First-principles data

Nb4Zn3 (No. 191) by r2SCAN -> N(E) within ~0.2 eV of E_F 0.475 states/eV per atom, G_VRH 104.0 GPa, E_VRH 258.5 GPa, elastic stiffness constant C11 317.0 GPa, elastic stiffness constant C12 82.39 GPa, elastic stiffness constant C13 97.31 GPa
MnFeAu4Ga2 (No. 123), at the lattice parameters of MnFePt4Ga2 by LDA -> N(E) within ~0.2 eV of E_F 0.718 states/eV per atom, DOS spin polarization near E_F -50.88 %, maximum local spin moment 3.338 μB, magnetocrystalline anisotropy K per atom (K > 0 for an easy axis) -0.023 meV/atom, MAE per unit volume (positive for easy-axis anisotropy) -0.270 MJ/m³, orbital moment of the most magnetic element -0.043 μB
Ti3Ga (No. 139) by PBEsol -> N(E) within ~0.2 eV of E_F 0.932 states/eV per atom, mean magnitude of the group velocity on the Fermi surface 2.521 10⁵ m/s
BaCo2Si (No. 194) by PBEsol -> N(E) within ~0.2 eV of E_F 1.296 states/eV per atom, DOS spin polarization near E_F -48.50 %, G_VRH 31.65 GPa, E_VRH 80.66 GPa, elastic stiffness constant C11 165.6 GPa, elastic stiffness constant C12 60.93 GPa